r2SCAN run on Au1 In2 Sc1 (P4/mmm) finished: V/N = 20.6 Å^3/atom